Calculated properties

[r²SCAN+rVV10] monoclinic TiGe3O8 (P2, No. 3) (remark: doubtful: it includes the strain energy of another functional's geometry): mixing energy relative to GeO2 and TiO2 in the Pbcn structure = 13.43 meV/atom